## Rb2SBr6 (Fm-3m, No. 225)
PET-OMat-S (machine-learned potential) results
polycrystalline shear modulus in the Voigt-Reuss-Hill approximation: 5.75 GPa
Young's modulus (Voigt–Reuss–Hill average): 14.68 GPa
single-crystal elastic constant C11: 16.77 GPa
single-crystal elastic constant C12: 8.00 GPa
single-crystal elastic constant C44: 6.90 GPa
Hill-averaged Poisson ratio: 0.276

## KTlH2I4 (I422, No. 97)
DFT (LDA) results
volume: 30.1 Å³/atom

## LaTaTe4 (Cmc2_1, No. 36)
DFT (r2SCAN) results
ρ: 6.913 g cm⁻³
mean nearest-neighbour distance: 2.837 angstrom
lattice parameter a: 5.363 angstrom
unit-cell edge length b: 20.19 angstrom
c: 7.369 angstrom
mean distance between the Te site and its first-shell neighbors: 2.761 angstrom

## WC (Fm-3m)
SCAN results
average DOS within approximately ±0.2 eV of the Fermi level: 0.499 states/eV per atom

## Rb2InLaS4 (P2/m, No. 10)
SevenNet-l3i5 (machine-learned potential) results
frequency of the lowest Γ-point optical mode (negative values denote imaginary frequencies): 50.12 1/cm

## SrBi2Al2O7 (R32)
DFT-PBEsol results
mean high-frequency relative permittivity: 3.724
directionally averaged long-wavelength refractive index: 1.930
refractive index difference ne − no: -0.156

## Zr3SnO8 (Immm, No. 71)
PET-OMAD-S (machine-learned potential) results
frequency of the highest optical mode at Γ in the computed cell: 742.2 1/cm
SnO2–ZrO2 mixing energy (P42/mnm endmembers as reference): 17.70 meV/atom

## Ta2As (P-62m)
LAK results
average DOS within approximately ±0.2 eV of the Fermi level: 0.454 states/eV per atom